Simulation summary

HgBeS2 in R3m; GGA-PBEsol; volume: 19.3 Å³/atom
elpasolite Cs2AgBiBr6, biaxially strained by -1.2% in the (001) plane; LDA; electron effective mass: 0.27 m_e